Task: estimate the PBEsol result for V2Sn3SSe9 in P3m1 (on the lattice of Ta2Sn3SSe9).
Answer: density of states N(E) averaged over approximately EF ± 0.4 eV 0.428 states/eV per atom, degree of spin polarisation around EF 67.61 % and largest atomic spin magnetic moment 1.365 μ_B

Task: estimate the optB88-vdW result for niobium ditelluride in Pa-3.
Answer: density of states N(E) averaged over approximately EF ± 0.4 eV 1.372 states/eV per atom

Q: What does r²SCAN give for FePd8Cu2 in C2/m (+2% biaxial strain in the (001) plane, other dimensions held)?
A: The density of states N(E) averaged over approximately EF ± 0.4 eV is 0.832 states/eV per atom, the degree of spin polarisation around EF is -30.77 %, the largest atomic spin magnetic moment is 3.659 μ_B, the energy difference ΔE with respect to the unstrained lattice is 13.29 meV atom⁻¹ and the mean in-plane stress σ∥ (positive = tensile) is 7.105 GPa.

Task: estimate the r²SCAN result for MnPd4CuGa2 in P4/mmm (at 3 GPa).
Answer: density of states N(E) averaged over approximately EF ± 0.4 eV 0.349 states/eV per atom and largest atomic spin magnetic moment 3.929 μ_B

Task: estimate the TM result for IrNi3Ru6Al2 in P3m1.
Answer: density of states N(E) averaged over approximately EF ± 0.4 eV 1.240 states/eV per atom

Task: estimate the r2SCAN+SOC result for Ti4Ir2Si3Ge in Cm.
Answer: density of states N(E) averaged over approximately EF ± 0.4 eV 0.495 states/eV per atom

Q: What does HSE06 give for TaNb2WC4 in R-3m (R-3m order with 40% unlike pairs)?
A: The density of states N(E) averaged over approximately EF ± 0.4 eV is 0.314 states/eV per atom.

Q: What does PBEsol give for Ti7Mo6 in R-3m (on the lattice of Ti7Cr6)?
A: The density of states N(E) averaged over approximately EF ± 0.4 eV is 0.774 states/eV per atom.